When O-site F in amorphous In-Zn mixed oxide ([In]:[Zn] = 5:1) (at an O site originally bonded to In at 2.10 Å, In at 2.11 Å, In at 2.15 Å) is calculated with r²SCAN (remark: a learned potential made the glass; not checked against measurements; one site in one model; may include the glass's own relaxation; the ion has left its site, so it's more like an interstitial near a neutral vacancy; in a larger cell the conduction band may take its electrons), the (+1/-1) charge transition level below the CBM is -1.45 eV. When one Ar atom on free-standing monolayer h-BN with a six-atom hole (one ring) whose 6 rim atoms each carry one H is calculated with transition-state theory on RPBE-D3(0) on r2SCAN+rVV10 geometries (remark: not checked against measurements; rough, by a factor of ten or more; no tunnelling), the decadic logarithm of the sheet penetration rate (s⁻¹ per opening, from free gas at 1 bar, 25 °C) is -18.8 and the decadic logarithm of the sheet penetration rate (s⁻¹ per opening, from free gas at 1 bar, 400 °C) is -4.9. We ran r²SCAN on an In atom (bonded to 5 O; 3.50 Å from the defect) at interstitial H (charge -1; as a hydroxyl; nearest metals Ga at 2.4 Å, Ga at 2.6 Å, Zn at 2.9 Å, In at 2.9 Å and Zn at 3.0 Å) in InGaZnO4 (amorphous) (remark: not checked against measurements; a learned potential made the glass; it may ionize in a larger cell; metals trap two of the electrons, and in HSE06 such forms are almost never as stable as charge +1; includes a lasting rearrangement of the glass; without the cell's charged background, about 0.2 eV higher per unit of positive charge; with the core hole its sign may differ) and found that its initial-state In 1s core-level binding energy shift relative to the In average in the defect-free film is -0.36 eV and its initial-state In 1s core-level binding energy shift relative to the same atom in the defect-free structure is -0.23 eV. When a Zn atom (bonded to 4 O; 3.48 Å from the defect) at an O vacancy holding one H (charge -1; as H on metal; the missing O was bonded to 2 In and 1 Zn; nearest metals In at 1.9 Å, Zn at 2.1 Å, In at 2.2 Å, In at 3.2 Å and Zn at 3.6 Å) in amorphous In-Zn-O with In:Zn = 1:1 is calculated with HSE06 on r2SCAN geometries (remark: such values missed their lab check; a learned potential made the glass; the structure isn't a minimum in HSE06; it may ionize in a larger cell; metals trap two of the electrons, and in HSE06 such forms are almost never as stable as charge +1), the ⁶⁷Zn NQCC (C_Q) is 12.1 MHz. When Ti at the coincidence interface of Ru(0001) with Ti(0001) (one solute atom per 1.01 nm², matched at 16:13 surface cells, rotated by 13.9°, Ti strained by 2.2% and 2.2%) is calculated with r²SCAN (remark: not checked against measurements; an idealized interface, with no sites tried inside the Ti; the conductor would break within itself first), the solute segregation energy to the free Ru fracture surface relative to a substitutional site in bulk Ru (negative if bound) is -0.63 eV. We ran transition-state theory on HSE06-D3(BJ)//r2SCAN+rVV10 on the reaction N-H* + HfCpCl3 → N-Hf(C5H5)Cl2* + HCl (HfCpCl3 = trichloro(cyclopentadienyl)hafnium) on amorphous Si3N4 surface with 4.3 NH2 nm⁻² and 4.3 NH nm⁻² (1.16 nm² cell, gas at 10 Pa) (remark: r2SCAN+rVV10 missed its lab check on sticking probabilities; its edge-sharing tetrahedra may be unusually reactive; one patch of a glass that a learned potential made; the adsorbed by-product has given its proton to another atom; the slab has a lower form) and found that its log10 of the site-normalized net reaction rate in s⁻¹ at 150 °C, with competing channels neglected is 3.1, its log10 of the site-normalized net reaction rate in s⁻¹ at 250 °C, with competing channels neglected is 4.0, its log10 of the site-normalized net reaction rate in s⁻¹ at 350 °C, with competing channels neglected is 3.3 and its log10 of the site-normalized net reaction rate in s⁻¹ at 450 °C, with competing channels neglected is 2.4. We ran optB88-vdW//rev-vdW-DF2 on the elementary step MoOCl4* → MoCl4* + O* on Si-covered Mo(110) with 10.7 preadsorbed Si atoms per nm² (1.12 nm² cell) (remark: the same calculation in rev-vdW-DF2 missed its lab check on clean surfaces' barriers) and found that its apparent activation energy relative to the gas-phase reactant is -2.16 eV and its transition-state destabilisation relative to the clean surface, both energies referenced to the gas (positive = less stable) is 3.71 eV. When gaseous SiH3(iPr) (name: isopropylsilane) is calculated with binary-encounter-Bethe (BEB) theory on Hartree-Fock orbitals with an ωB97M-V threshold (remark: not checked against measurements), the σ_max (total electron-impact ionization) is 12.4 Å² and the incident electron energy at maximum ionization cross section is 70 eV. When the AbbA BccB CaaC polytype of 3-layer InSe (sites lettered from the bottom, anions in capitals) is calculated with optB86b-vdW (remark: not checked against measurements), the VBM relative to the vacuum level above is -5.684 eV and the conduction band minimum relative to the top vacuum level is -4.888 eV. We ran CCSD(T)//PBE0-D3(BJ) on the gas-phase reaction TiF → Ti + F (remark: a ground state's spin is unsure) and found that its bond dissociation enthalpy at 298 K is 548.5 kJ/mol. We ran rev-vdW-DF2 on r2SCAN+rVV10 geometries on one CO molecule in a-SiOCN containing 11 at.% H (Si40O40N18C10H14 cell) (at one cell's bottleneck, in a ring of 9 Si, 2 C, 4 N and 3 O atoms, centred 1.94 Å from the nearest atom of the undisturbed glass, closest contact C to H 2.32 Å) (remark: not checked against measurements; the glass is a bond-switching model; for the intact gas, which may also react with the glass) and found that its activation energy for permeation, from the gas phase to the top of the easiest path through the glass is 1.10 eV and its bottleneck energy of the easiest diffusion path through the glass, relative to the most stable site is 1.49 eV. We ran DLPNO-CCSD(T)/CBS//B3LYP-D4 plus ωB97M-V/SMD solvation with no outer waters and a literature proton hydration energy on the dissociation C2H5NO2 ⇌ C2H4NO2⁻ + H⁺ in water (ligand, in any protonation state: glycinate) (remark: the same calculation in ωB97M-V/SMD missed its lab check; the method's mean absolute error on like measurements is 3.2 log units) and found that its pKa (25 °C) is 11.5. When an isolated pair of neutral Ca and Kr atoms (lowest electronic state found, head-on collision, by centre-of-mass energy) is calculated with scalar-relativistic MP2 (remark: not checked against measurements), the distance of closest approach at 1 eV is 2.523 Å, the distance of closest approach at 3 eV is 2.149 Å, the distance of closest approach at 10 eV is 1.784 Å, the distance of closest approach at 30 eV is 1.449 Å, the distance of closest approach at 300 eV is 0.808 Å and the distance of closest approach at 1000 eV is 0.546 Å. When the reaction Ta(NH3)Br4* → Ta(NH2)Br4* + H* on N-terminated ε-TaN(10-11) is calculated with optB88-vdW//rev-vdW-DF2 (remark: the same calculation in rev-vdW-DF2 missed its lab check; a reactant or product has no intact minimum), the activation energy from the adsorbed reactant is 1.22 eV. We ran HSE on a hydrogen–nitrogen defect pair (H_i–N_i) in 4H-CSi (P63mc, No. 186) (4H polytype, charge +1, spin 1/2, about Cs symmetry, nucleus: C with 1 H at 1.09 Å, 1 N at 1.35 Å and 2 Si at 1.87 Å, 1.35 Å from the atom with the most spin) and found that its carbon-13 contact hyperfine coupling is -10.7 MHz, its ¹³C anisotropic hyperfine parameter b (A∥ = a + 2b) is 20.5 MHz, its local spin population from Voronoi analysis is 0.152 electrons, its net s-electron spin within the atom's projector augmented-wave sphere is 0.002 electrons and its atomic p spin population ρ_p (PAW sphere) is 0.095 electrons. When a C atom (in C7H9; bonded to 3 C, and to Ru of the surface) of the adsorbed product of the step Ru(EtCp)2 → Ru(EtCp)* + EtCp* on Ru(0001) with one hcp-bound O atom per four top-layer Ru atoms (2×2 periodicity) (coverage 0.99 per nm²) is calculated with PBEsol ΔSCF on r2SCAN+rVV10 geometries (remark: not checked against measurements; the product may have lower forms), the core-level C 1s binding-energy shift (relative to C bonded to 3 C and Ru in gaseous Ru(EtCp)2, after adding the adsorbate-free surface's work function) is -0.38 eV. We ran harmonic transition-state theory on r2SCAN+rVV10//rev-vdW-DF2 on the reaction Ni(tmeda)Cl* → NiCl* + tmeda* on Ni-terminated δ-Ni2Si(100) (axes b < a < c) (tmeda: tetramethylethylenediamine) (remark: the same calculation in rev-vdW-DF2 missed its lab check on barriers; the barrier may be far too high, as the path may not begin at the reactant's lowest pose) and found that its log10 k_f(200 °C) in s⁻¹ is 7.3, its log10 k_f(300 °C) in s⁻¹ is 8.3, its log10 k_f(400 °C) in s⁻¹ is 9.0 and its log10 of the reverse rate coefficient in s⁻¹ per surface site at 300 °C, for unit coverages of the reacting species is 4.4. We ran B2GP-PLYP-D3(BJ)//ωB97X-D3(BJ) on the gas-phase ion-pair formation e⁻ + Ti(NCO)4 → Ti(NCO)3⁺ + NCO⁻ + e⁻ (remark: not checked against measurements) and found that its thermochemical threshold at 0 K is 8.87 eV. When a Ga atom (bonded to 5 O; 3.76 Å from the defect) at interstitial H (charge -1; as H on metal; nearest metals Ga at 1.6 Å, Ga at 2.6 Å, Ga at 3.1 Å, Ga at 3.2 Å and Ga at 3.3 Å) in amorphous In-Ga oxide (In:Ga = 1:5) is calculated with r²SCAN (remark: not checked against measurements; a learned potential made the glass; usually not the lowest form at this charge; without the cell's charged background, about 0.2 eV higher per unit of positive charge; with the core hole its sign may differ), the initial-state Ga 1s core-level binding energy shift relative to the Ga average in the defect-free film is -0.01 eV and the initial-state Ga 1s core-level binding energy shift relative to the same atom in the defect-free structure is -0.22 eV. When gaseous cyclohexene⁺ (doublet, cation of: cyclohexene) is calculated with ωB97X-D3(BJ), the shortest bond distance r(C–C) is 1.415 Å, the longest C–C bond distance is 1.530 Å, the minimum bond length d_min(C–H) is 1.098 Å and the maximum C–H bond length is 1.120 Å. We ran DLPNO-CCSD(T)/CBS//B3LYP-D4 plus ωB97M-V/SMD solvation on the neutral aqueous hydrolysis of SiH(SiH3)2-H (a molecular model of silicon) at the Si–H bond (1 further explicit water, in pure water, direct path with no adduct) (remark: this method missed its lab check) and found that its Gibbs free energy of the reactant complex relative to the separated reactants at 25 °C is 21.8 kJ/mol, its G(TS) − ΣG(isolated reactants) at 25 °C for Si–O formation and Si–H scission with transfer of 2 H is 176.9 kJ/mol and its Gibbs energy ΔG of the post-reactive complex relative to the reactants at infinite separation (25 °C) is -20.9 kJ/mol. We ran HISS on oxygen interstitial (O_i) in a-In-Ga-Zn-O with In:Ga:Zn = 5:1:3 (mean over sites) (remark: a learned potential made the glass; not checked against measurements, and a related check on crystals missed) and found that its (0/-2) charge transition level below the CBM is 1.14 eV and its (0/-2) charge transition level above the VBM is 1.91 eV. When scission of surface-bound Pt(CH2)(CH3) into surface-bound Pt(CH3) and CH2 on Pt(111) is calculated with rev-vdW-DF2, the TS Pt···C distance (bond cleavage) is 2.56 Å, the absolute value of the transition-state imaginary frequency, frozen slab is 35 cm-1, the Bader charge on the adsorbate in the transition state (net) is -0.02 e and the zero-point energy contribution to the forward activation barrier is -0.05 eV. When an O atom (bonded to 3 In at 2.08 to 2.14 Å) in amorphous In-Zn oxide (In:Zn = 2:1) (defect-free, quenched sample 2) is calculated with HSE06 on r2SCAN geometries (remark: such values missed their lab check; a learned potential made the glass), the nuclear quadrupole coupling constant C_Q of ¹⁷O is 4.07 MHz. When an F atom (bonded to Xe; one of 2 alike) of gaseous xenon difluoride (XeF2) (isolated molecule) is calculated with HSE06 ΔSCF on r2SCAN+rVV10 geometries (remark: its lab check passed, but lacked some of these elements), the F 1s core-electron binding energy (CEBE) relative to vacuum after calibration to a single measured line is 691.22 eV and the ΔBE(F 1s) vs. F bonded to H in HF(g) is -3.09 eV. We ran CCSD(T)//ωB97X-D3(BJ) on the gas-phase dissociative ionization e⁻ + MgCl(OiPr) → MgCl⁺ + OiPr + 2 e⁻ (remark: not checked against measurements) and found that its thermochemical threshold at 0 K is 11.95 eV. When the bond-breaking step that turns adsorbed CH2 into adsorbed CH plus hydrogen adatom on Co/Si-terminated CoSi(100) is calculated with RPBE//rev-vdW-DF2 (remark: not checked against measurements), the reaction energy at infinite separation of the adsorbed species is 0.38 eV. When a single gas-phase pair of neutral Sc and Br atoms (lowest electronic state found, the interaction energy over the bare nuclei's repulsion) is calculated with scalar-relativistic r2SCAN (remark: not checked against measurements), the Coulomb screening function at an internuclear distance of 0.6 Å is 0.0414, the Coulomb screening function at an internuclear distance of 0.7 Å is 0.0298, the Coulomb screening function at an internuclear distance of 0.8 Å is 0.0220, the Coulomb screening function at an internuclear distance of 0.9 Å is 0.0162, the Coulomb screening function at an internuclear distance of 1 Å is 0.0117 and the Coulomb screening function at an internuclear distance of 1.1 Å is 0.00842. We ran r2SCAN on r2SCAN+rVV10 geometries on the reaction Si-O + HF → Si-F + H-O of one molecule with one Si-O bond in phosphosilicate glass with one P to eight Si (modelled as Si32P4O74) (at one 1.63 Å bond picked for a low product, with the attacked Si bonded to 4 O, and the leaving O to 2 Si at an angle of 156° to the bond) (remark: the same calculation in r2SCAN+rVV10 missed its lab check on reaction energies; the glass is a bond-switching model) and found that its energy of reaction from the separated gas molecule and glass, negative when energetically favored is -0.83 eV. When substitutional nitrogen on the oxygen site (NO) in cuprite Cu2O (in its lowest form at each charge) is calculated with HSE (remark: not checked against measurements), the relaxation volume of the defect with charge 0 is -1.7 Å³. When the transition state of the gas-phase silylation Si(CH3)3(N(CH3)2) + SiH4 → CH3N(CH3)Si(CH3)2SiH3 + CH4 (singlet path) is calculated with ωB97X-D3(BJ), the forming H–C bond length is 1.30 Å and the forming-bond H-C Mayer BO is 0.47. We ran B2GP-PLYP-D3(BJ)//ωB97X-D3(BJ) on the gas-phase dissociative ionization e⁻ + HfH(NMe2) → HfH⁺ + NMe2 + 2 e⁻ (remark: not checked against measurements; the spin-orbit correction may lower a closed shell slightly too much) and found that its thermochemical threshold at 0 K is 10.98 eV.